At the r2SCAN+rVV10 level, Cs2PS5 (P-1, No. 2) shows an effective mass of electrons of 4.40 m_0.
According to r2SCAN+rVV10, C12H16CoN2O6 (C2/c, No. 15) has an average net Bader charge per N atom of -1.33 e, an average net Bader charge per H atom of 0.22 e, an average net Bader charge per Co atom of 1.43 e, an average net Bader charge per C atom of 0.45 e and an average net Bader charge per O atom of -1.27 e.
At the r²SCAN level, PdMg3Sc4 (P4/mmm, No. 123) shows a shear modulus μ of 28.0 GPa, a Young's modulus (Y) of 72.6 GPa, a lateral contraction ratio ν of 0.30, a calculated density of 3.42 g/cm3, a bulk modulus under hydrostatic loading of 57.9 GPa and an elastic anisotropy index Aᵁ of 3.0.
According to r²SCAN, CaNbGe3 (P63/mmc) has a niobium 4d occupation number per atom of 4.4, a band center ε_4d − E_F of occupied Nb states of -2.51 eV, a germanium 4s occupation number per atom of 1.4, a band center ε_4s − E_F of occupied Ge states of -8.81 eV, a germanium 4p occupation number per atom of 3.0 and a band center ε_4p − E_F of occupied Ge states of -3.01 eV.